Simulation summary

formula, space group, system, method, remark, result
Li₂CaSe₂, P3̄m1, -, PBEsol, -, formation energy per atom -1.57 eV atom⁻¹
CsRbGe2F6, Pm, -, PET-MAD-S 1.6 (machine-learned potential), -, volume 21.0 Å³/atom
Sc2RuIn, P4/mmm, at 3 GPa, PBEsol, without LO-TO splitting, highest phonon wavenumber at q = 0 (without LO–TO splitting) 305 cm⁻¹
cesium tellurate (Cs₂TeO₄), I4/mmm, -, r2SCAN, without LO-TO splitting, highest phonon wavenumber at q = 0 (without LO–TO splitting) 752 cm⁻¹
PtCuZn₄, C2/m, -, r2SCAN, -, electron-phonon coupling parameter 0.451; electron mean free path (EMFP) at room temperature 10.66 nm
LiK₂BiCl₆, R3, -, PBEsol, -, calculated lowest direct band-gap energy E_dir 3.931 eV
Rb₂CsKAg₄S₄, C2/m, +2% biaxial (100) strain at constant perpendicular cell length, PBEsol, -, "E_strained − E_unstrained 7.946 meV atom⁻¹; average in-plane normal stress (+ tensile, − compressive) 2.291 GPa"
Ti₂AgPdGa₂, P6̄m2, under 12 GPa, HSE06, without LO-TO splitting, highest phonon wavenumber at q = 0 (without LO–TO splitting) 309 cm⁻¹